Computed values

cubic V-Pt-Zn compound V6PtZn (Pm-3) by DFT (PBEsol) (remark: doubtful) -> room-temperature resistivity 121.2 μΩ-cm
trigonal ZrMoCN (P31m) by r2SCAN meta-GGA -> room-temperature resistivity 142.4 μΩ-cm
Zr2N (I41/amd) by DFT (PBEsol) -> room-temperature resistivity 35.7 μΩ-cm
tetragonal Y-Zr compound YZr3 (P4/mmm) by DFT (PBEsol) (remark: doubtful) -> room-temperature resistivity 78.6 μΩ-cm